Task: estimate the HSE result for a C vacancy near the interface of SiO2 on the polar faces of 4H-SiC (model 3) (1.2 Å into the 4H-SiC from interface 1, the Si face, (0001), of 4H-SiC against SiO2, at a site bonded to 4 Si) (remark: one site in one model; this method missed its lab check).
Answer: isotropic Si-29 hyperfine coupling of the atom with the most spin (charge state -1) -543.5 MHz